DFT results

OOH adsorbed on Mo(110) precovered with 2.3 (EtCp) per nm², 1.75 nm² cell by rev-vdW-DF2 (remark: includes a transfer of charge that depends on the cell, and is probably overstated; an adsorbed state may be short-lived; only a state on top of the layer, and a chemisorbed one may have been missed) => d(O–O) in the adsorbate 1.43 angstrom, O-H bond length of the adsorbed species 0.98 angstrom